| Compound | Symmetry | Theory | Bulk modulus K [GPa] |
|---|---|---|---|
| Ga2NiO4 | P21/m | r²SCAN+U | 190 |
| CsSbSe2 | C2/c | r2SCAN meta-GGA | 10 |
| IrPO4 | Cmcm | r²SCAN+rVV10 | 150 |
| ZnPt2Co | P4/mmm | r2SCAN meta-GGA | 201 |
| IrY8 | P-3m1 | GGA-PBEsol | 41 |
| Hf7CaS12 | C2/m | r2SCAN meta-GGA | 65 |
| Cd4Te2SeS | I-4 | r²SCAN+rVV10 | 50 |
| W2MgCN2 | P63/mmc | r2SCAN meta-GGA | 314 |
| Ni4LuSi | Cmmm | r2SCAN meta-GGA | 178 |
| Ni16CrSi7O32 | Cm | r²SCAN+U | 160 |
| Ta2HfC3 | P63/mcm | r2SCAN meta-GGA | 307 |
| InIrRuHf | F-43m | r2SCAN meta-GGA | 215 |
| Tl2VO4(AsO4) | I-4 | r²SCAN+rVV10 | 145 |
| Ag4Pd5Y | Cmmm | r2SCAN meta-GGA | 129 |
| Pt2IrNi9 | C2/m | r2SCAN meta-GGA | 232 |
| C15 Pt2La | - | r2SCAN meta-GGA | 156 |